DFT results

Ag3Pt5 (space group R-3m) by r2SCAN => theoretical density 17.06 g/cc, average nearest-neighbor distance 2.789 Å, lattice constant a 5.578 Å, lattice parameter c 14.08 Å, average nearest-neighbor distance at the 12-coordinate Ag site 2.817 Å
SnCa3S4 (space group P4/mmm) by HSE06 => theoretical density 3.230 g/cc, average nearest-neighbor distance 2.855 Å, lattice constant a 4.052 Å, lattice parameter c 11.50 Å, average nearest-neighbor distance at the 6-coordinate Sn site 2.880 Å
SnAlTa (space group Imma) by r2SCAN => theoretical density 8.007 g/cc, average nearest-neighbor distance 2.823 Å, lattice constant a 5.727 Å, cell length b 7.008 Å, lattice parameter c 6.752 Å, average distance from Sn to its 15 nearest neighbors 3.534 Å
AlZn2AgCa (space group Imm2) by r2SCAN => theoretical density 5.184 g/cc, average nearest-neighbor distance 2.687 Å, lattice constant a 4.125 Å, cell length b 4.133 Å, lattice parameter c 11.49 Å, average nearest-neighbor distance at the 16-coordinate Ca site 3.365 Å
HfSi5C4Ge2 (space group P3m1) by r2SCAN => theoretical density 5.021 g/cc, average nearest-neighbor distance 1.979 Å, lattice constant a 3.308 Å, lattice parameter c 17.88 Å, average nearest-neighbor distance at the 3-coordinate Hf site 2.117 Å
LiICl2 (space group R-3m) by HSE06 => theoretical density 2.178 g/cc, average nearest-neighbor distance 2.300 Å, lattice constant a 7.539 Å, lattice parameter c 9.514 Å, average nearest-neighbor distance at the 14-coordinate Li site 4.212 Å
SnHgCu2S4 (space group I-4) by PBEsol => theoretical density 5.730 g/cc, average nearest-neighbor distance 2.327 Å, lattice constant a 5.493 Å, lattice parameter c 11.04 Å, average nearest-neighbor distance at the 4-coordinate Hg site 2.542 Å [measured: SnHgCu2S4 (tetragonal, I-42m): density 5.56 g/cm³ (directly measured, not X-ray)]
ZrSc2Al2 (space group I4/mmm) by r2SCAN => theoretical density 3.801 g/cc, average nearest-neighbor distance 2.926 Å, lattice constant a 3.195 Å, lattice parameter c 20.12 Å, average nearest-neighbor distance at the 12-coordinate Al site 2.971 Å